formula & symmetry & theory & result \\
\hline
Ga2InCu2 & P63/mmc & r²SCAN & ε″ (interband, 0.5 eV) 99; ε″ (interband, 0.75 eV) 54; ε″ (interband, 1 eV) 44; ε″ (interband, 1.25 eV) 31; ε″ (interband, 1.5 eV) 27; ε″ (interband, 2 eV) 28 \\
La2RhPd & Amm2 & r²SCAN & ε″ (interband, 3 eV) 14; ε″ (interband, 5 eV) 7.7 \\
YSc3 & P63/mmc & r²SCAN & ε″ (interband, 0.5 eV) 25; ε″ (interband, 0.75 eV) 31; ε″ (interband, 1 eV) 28; ε″ (interband, 1.25 eV) 25; ε″ (interband, 1.5 eV) 20; ε″ (interband, 2 eV) 19 \\
ScCu2Te3 & P21/m & r2SCAN+rVV10 & ε″ (interband, 3 eV) 10; ε″ (interband, 5 eV) 7.3 \\
ZnNiZr & P-62m & r²SCAN & ε″ (interband, 0.5 eV) 102; ε″ (interband, 0.75 eV) 40; ε″ (interband, 1 eV) 26; ε″ (interband, 1.25 eV) 19; ε″ (interband, 1.5 eV) 17; ε″ (interband, 2 eV) 28 \\
Hf5Bi & Cmmm & r²SCAN & ε″ (interband, 0.5 eV) 72; ε″ (interband, 0.75 eV) 51; ε″ (interband, 1 eV) 38; ε″ (interband, 1.25 eV) 32; ε″ (interband, 1.5 eV) 26; ε″ (interband, 2 eV) 20 \\
GaNi2La & R-3m & r²SCAN & ε″ (interband, 0.5 eV) 40; ε″ (interband, 0.75 eV) 27; ε″ (interband, 1 eV) 24; ε″ (interband, 1.25 eV) 22; ε″ (interband, 1.5 eV) 22; ε″ (interband, 2 eV) 16 \\
GaCuPdLa & R3m & r²SCAN & ε″ (interband, 0.5 eV) 93; ε″ (interband, 0.75 eV) 38; ε″ (interband, 1 eV) 19; ε″ (interband, 1.25 eV) 23; ε″ (interband, 1.5 eV) 21; ε″ (interband, 2 eV) 10 \\
In4AuSr5 & P4/mmm & r²SCAN & ε″ (interband, 0.5 eV) 48; ε″ (interband, 0.75 eV) 28; ε″ (interband, 1 eV) 16; ε″ (interband, 1.25 eV) 16; ε″ (interband, 1.5 eV) 15; ε″ (interband, 2 eV) 8.7 \\
Pd7HfSb2 & I4/mmm & r²SCAN & ε″ (interband, 3 eV) 13; ε″ (interband, 5 eV) 6.6 \\
MoPd3Pt3 & P63/m & r²SCAN & ε″ (interband, 0.5 eV) 133; ε″ (interband, 0.75 eV) 126; ε″ (interband, 1 eV) 87; ε″ (interband, 1.25 eV) 60; ε″ (interband, 1.5 eV) 50; ε″ (interband, 2 eV) 34 \\
Cu5Pd6Ge & Cmmm & r²SCAN & ε″ (interband, 0.5 eV) 52; ε″ (interband, 0.75 eV) 44; ε″ (interband, 1 eV) 38; ε″ (interband, 1.25 eV) 35; ε″ (interband, 1.5 eV) 28; ε″ (interband, 2 eV) 17 \\
La4BiSb2N2 & C2/m & r2SCAN+rVV10 & ε″ (interband, 3 eV) 11; ε″ (interband, 5 eV) 8.2 \\
Al3Ir & Cmcm & r²SCAN & ε″ (interband, 3 eV) 19; ε″ (interband, 5 eV) 13 \\
AgTi3C & Pm-3m & r²SCAN & ε″ (interband, 0.5 eV) 9.4; ε″ (interband, 0.75 eV) 20; ε″ (interband, 1 eV) 26; ε″ (interband, 1.25 eV) 20; ε″ (interband, 1.5 eV) 20; ε″ (interband, 2 eV) 29 \\
Ni4V5P4 & I4/m & r²SCAN & ε″ (interband, 0.5 eV) 72; ε″ (interband, 0.75 eV) 56; ε″ (interband, 1 eV) 44; ε″ (interband, 1.25 eV) 33; ε″ (interband, 1.5 eV) 26; ε″ (interband, 2 eV) 22 \\
NbPdAu2 & P4/mmm & r²SCAN & ε″ (interband, 3 eV) 18; ε″ (interband, 5 eV) 5.8 \\
Tb2Mg3Ni2 & Cmmm & r²SCAN & ε″ (interband, 0.5 eV) 52; ε″ (interband, 0.75 eV) 45; ε″ (interband, 1 eV) 53; ε″ (interband, 1.25 eV) 37; ε″ (interband, 1.5 eV) 29; ε″ (interband, 2 eV) 17 \\
SnGaRh2Ba & I4mm & r²SCAN & ε″ (interband, 3 eV) 8.8; ε″ (interband, 5 eV) 4.8 \\
Ba8RhPdPt2 & Cmmm & r²SCAN & ε″ (interband, 0.5 eV) 22; ε″ (interband, 0.75 eV) 23; ε″ (interband, 1 eV) 20; ε″ (interband, 1.25 eV) 19; ε″ (interband, 1.5 eV) 18; ε″ (interband, 2 eV) 8.2 \\
La2IrAg & Pnma & r²SCAN & ε″ (interband, 0.5 eV) 82; ε″ (interband, 0.75 eV) 40; ε″ (interband, 1 eV) 27; ε″ (interband, 1.25 eV) 16; ε″ (interband, 1.5 eV) 18; ε″ (interband, 2 eV) 16 \\
BaSr2Au2 & P21/m & r²SCAN & ε″ (interband, 0.5 eV) 41; ε″ (interband, 0.75 eV) 33; ε″ (interband, 1 eV) 28; ε″ (interband, 1.25 eV) 24; ε″ (interband, 1.5 eV) 18; ε″ (interband, 2 eV) 8.0 \\
Pd4Ag & Immm & r²SCAN & ε″ (interband, 0.5 eV) 111; ε″ (interband, 0.75 eV) 69; ε″ (interband, 1 eV) 42; ε″ (interband, 1.25 eV) 32; ε″ (interband, 1.5 eV) 25; ε″ (interband, 2 eV) 17 \\
TiAs2 & Pnma & r²SCAN & ε″ (interband, 3 eV) 29; ε″ (interband, 5 eV) 12 \\
Au6Ag2Mg & C2/m & r²SCAN & ε″ (interband, 3 eV) 5.4; ε″ (interband, 5 eV) 4.2 \\
In2HfMg & P4/mmm & r²SCAN & ε″ (interband, 0.5 eV) 43; ε″ (interband, 0.75 eV) 39; ε″ (interband, 1 eV) 46; ε″ (interband, 1.25 eV) 29; ε″ (interband, 1.5 eV) 23; ε″ (interband, 2 eV) 30 \\
Zn8PdNi2 & C2/m & r²SCAN & ε″ (interband, 0.5 eV) 82; ε″ (interband, 0.75 eV) 47; ε″ (interband, 1 eV) 28; ε″ (interband, 1.25 eV) 20; ε″ (interband, 1.5 eV) 15; ε″ (interband, 2 eV) 17 \\
Ni2SbTe2 & P63/mmc & r2SCAN+rVV10 & ε″ (interband, 0.5 eV) 52; ε″ (interband, 0.75 eV) 37; ε″ (interband, 1 eV) 36; ε″ (interband, 1.25 eV) 40; ε″ (interband, 1.5 eV) 19; ε″ (interband, 2 eV) 25 \\
SnNi2Tb2 & P4/mbm & r²SCAN & ε″ (interband, 0.5 eV) 58; ε″ (interband, 0.75 eV) 56; ε″ (interband, 1 eV) 28; ε″ (interband, 1.25 eV) 27; ε″ (interband, 1.5 eV) 28; ε″ (interband, 2 eV) 18 \\
Ga4Pt2Ba3 & C2/m & r²SCAN & ε″ (interband, 0.5 eV) 63; ε″ (interband, 0.75 eV) 38; ε″ (interband, 1 eV) 29; ε″ (interband, 1.25 eV) 25; ε″ (interband, 1.5 eV) 18; ε″ (interband, 2 eV) 13 \\
Pd3Ca4 & C2/m & r²SCAN & ε″ (interband, 0.5 eV) 53; ε″ (interband, 0.75 eV) 25; ε″ (interband, 1 eV) 18; ε″ (interband, 1.25 eV) 16; ε″ (interband, 1.5 eV) 14; ε″ (interband, 2 eV) 6.5 \\
Al8Fe4Sr & I4/mmm & r²SCAN & ε″ (interband, 0.5 eV) 55; ε″ (interband, 0.75 eV) 38; ε″ (interband, 1 eV) 33; ε″ (interband, 1.25 eV) 28; ε″ (interband, 1.5 eV) 20; ε″ (interband, 2 eV) 17 \\